DFT results

the Ta<sub>2</sub>HfP (130) surface (Cmcm) (P termination above Hf) was studied in r²SCAN, where its outer atoms move out from slab middle (P) equals 0.01 Å.

Within r²SCAN, the RuNiLaB<sub>2</sub> (001) surface (I-4m2) (a half-occupied layer of La termination above B) is found to have an outer atoms move out from slab middle (La) of -0.35 Å.

Within r²SCAN, the RhCuSr<sub>3</sub>O<sub>6</sub> (11-1) surface (C2/c) (Sr termination above Sr and 2 O) is found to have an outer atoms move out from slab middle (Sr) of -0.24 Å.

the SiH (0001) surface (P-3m1) (H termination above Si) was studied in r2SCAN+rVV10, where its outer atoms move out from slab middle (H) equals 0.00 Å.

the ZrPbO<sub>3</sub> (010) surface (Amm2) (O termination above PbZrO) was studied in r²SCAN, where its outer atoms move out from slab middle (O) equals 0.51 Å.

Within r²SCAN, the TiO<sub>5</sub>S (100) surface (Pnma) (O termination above S) is found to have an outer atoms move out from slab middle (O) of 0.01 Å.

Within r2SCAN+rVV10, the (010) surface of C14H28Cu2O20 (P-1) (ending in H (out of HO) over H, H (out of H2O), HO (out of H2O), O (out of HO) and H) is found to have an outer atoms move out from slab middle (H) of -0.93 Å.

Within r²SCAN, the GaCaN (100) surface (P4/nmm) (GaCaN termination above GaCaN) is found to have an outer atoms move out from slab middle (Ca) of -0.08 Å, an outer atoms move out from slab middle (Ga) of 0.11 Å and an outer atoms move out from slab middle (N) of -0.23 Å.

The (110) surface of Al10Ge2O19 (Cmc21) (ending in AlO2 over AlO, AlO2 and AlO2) was studied in r²SCAN, where its outer atoms move out from slab middle (Al) equals -0.07 Å.

Within r2SCAN+rVV10, the In<sub>3</sub>PS<sub>3</sub> (010) surface (Pmn2<sub>1</sub>) (InS termination above S, InS and InP) is found to have an outer atoms move out from slab middle (In) of -0.20 Å and an outer atoms move out from slab middle (S) of 0.71 Å.

the Ni<sub>2</sub>SrAs<sub>2</sub> (103) surface (I4/mmm) (Ni termination above As) was studied in r²SCAN, where its outer atoms move out from slab middle (Ni) equals -0.53 Å.

Within r²SCAN, the Ti<sub>3</sub>O (0001) surface (P312) (a half-occupied layer of O termination above 3 Ti) is found to have an outer atoms move out from slab middle (O) of -0.26 Å.